Simulation summary

- Rb₂Pa(PO₄)₂ (space group #147): HSE06 hybrid DFT computed E_gap 3.16 eV